DFT results

- bare TiN(111), ending in Ti, recoil ejection of N from the surface, kick along the outward normal to the N atom, which has 6 N-Ti bonds to the surface and lies 1.14 Å below the highest atom, 0.93 nm² cell at 0 K, one trajectory after a recoil of 9.892 eV: r2SCAN molecular dynamics magnetic moment within the N's atomic spheres (at 4.73 fs) 0.01 μB, magnetic moment within the N's atomic spheres (at 10.02 fs) 0.02 μB, magnetic moment within the N's atomic spheres (at 14.6 fs) 0.02 μB, magnetic moment within the N's atomic spheres (at 19.8 fs) 0.01 μB, magnetic moment within the N's atomic spheres (at 24.27 fs) 0.03 μB, magnetic moment within the N's atomic spheres (at 30.63 fs) 0.79 μB
- initially bare Cu(110), then modified (added N: 11.2 per nm²), recoil ejection of N from the surface, kick along the outward normal to the N atom, which has 4 N-Cu bonds to the surface and is outermost, 0.72 nm² cell at 0 K, one trajectory after a recoil of 6.331 eV: r2SCAN molecular dynamics magnetic moment within the N's atomic spheres (at 82.36 fs) 1.91 μB